{"formula": "the reaction C2H2* → 2 CH* on Al/Ir-terminated IrAl(110)", "xc": "harmonic transition-state theory on rev-vdW-DF2", "remark": "this method missed its lab check on barriers", "log10 of the forward rate constant in s⁻¹ at 200 °C": -7.2, "log10 of the forward rate constant in s⁻¹ at 300 °C": -3.6, "log10 of the forward rate constant in s⁻¹ at 400 °C": -1.1, "300 °C reverse rate constant per site at unit coverages, log10(k/s⁻¹)": 4.8, "log10 γ at 300 °C, γ = reaction probability per gas-surface collision": 0.0}
{"formula": "gas-phase reaction GaMe2(OiPr) → GaMe2(OH) + propene", "xc": "ωB97M-V//PBE0-D3(BJ)", "remark": "not checked against measurements", "ΔH‡_298K for a single step [kJ/mol]": 259.0, "one-step free-energy barrier, ΔG‡, at T = 298 K and p = 1 bar [kJ/mol]": 257, "one-step free-energy barrier, ΔG‡, at T = 500 K and p = 1 bar [kJ/mol]": 256, "one-step free-energy barrier, ΔG‡, at T = 700 K and p = 1 bar [kJ/mol]": 254}
{"formula": "amorphous SiOₓ with x = 1.75 (modelled as Si40O70)", "case": "one H2 molecule, at one cell's bottleneck, in a ring of 10 Si and 9 O atoms, centred 2.15 Å from the nearest atom of the undisturbed glass, closest contact H to O 2.30 Å", "xc": "transition-state theory on r2SCAN+rVV10", "remark": "not checked against measurements; the glass is a bond-switching model; uncertain by an order of magnitude or more; a real film may be far more permeable", "log10(P in mol/m/s/Pa) for the given cell, dilute-gas regime, 25 °C": -20.9, "log10(P in mol/m/s/Pa) for the given cell, dilute-gas regime, 200 °C": -18.0, "log10(P in mol/m/s/Pa) for the given cell, dilute-gas regime, 400 °C": -16.5, "log10(P in mol/m/s/Pa) for the given cell, dilute-gas regime, 900 °C": -14.9}
{"formula": "Ni2SrGe", "sg": "P63/mmc, hexagonal", "xc": "r2SCAN + spin-orbit coupling", "remark": "not checked against measurements", "electron-phonon coupling constant λ": 0.304, "λtr along the a axis": 0.308, "transport electron-phonon coupling constant λtr along c": 0.278, "Allen-Dynes logarithmic average phonon frequency [meV]": 14.5}
{"formula": "single interstitial Cu atom in a-Si2N2O", "case": "net charge 0, mean of the cells", "xc": "DFT-r2SCAN", "remark": "a learned potential made the glass; charge or spin leaves the guest in some cells; an electronic state is unsure; the guest binds to a flaw of the glass in some cells", "q_Bader(Cu) at the starting point of migration [e]": 0.51, "total spin magnetic moment at the initial NEB endpoint [Bohr magnetons]": 1, "first-neighbor distance of Cu at the starting point of the migration path [Å]": 1.99, "lattice strain energy of the amorphous network before the migration jump [eV]": 2.07}
{"formula": "amorphous In-Ga-Zn-O (In:Ga:Zn = 1:3:2)", "case": "Ga atom (bonded to 4 O; 3.27 Å from the defect) at an O vacancy (charge 0; the missing O was bonded to 2 In and 1 Ga; nearest metals In at 1.6 Å, Ga at 1.9 Å, In at 2.0 Å, Ga at 3.2 Å and Ga at 3.2 Å)", "xc": "LAK on r2SCAN geometries", "remark": "such values missed their lab check; a learned potential made the glass", "C_Q(⁷¹Ga) [MHz]": 20.8}
{"formula": "adsorbate-free Si(100) with buckled Si-Si dimers in a p(2×2) arrangement", "case": "C atom (bonded to 2 H, O and C; C-O 1.50 Å, C-C 1.50 Å) of intact adsorbed Si(OEt)4, adsorbed at an areal density of 0.85/nm²", "xc": "r2SCAN on r2SCAN+rVV10 geometries", "remark": "at best metastable, as a reacted form is lower", "C Bader charge (ground state) [e]": 0.29}
{"formula": "TiO2(110) (rutile, initially clean) following 1:2 O-to-F exchange of 5.2 O/nm²", "case": "surface area of 1.15 nm² per cell", "xc": "RPBE//r2SCAN+rVV10", "remark": "sensitive to the slab's thickness", "shift of the vacuum level from the unmodified surface, relative to the potential deep in the slab [eV]": 1.67}